First-principles data

rhombohedral InScN2 in R3m, #160 was studied in GGA-PBEsol, where its calculated minimum vertical band gap equals 1.332 eV. Within GGA-PBEsol, a sheet of WSe2 is found to have a calculated minimum vertical band gap of 1.547 eV.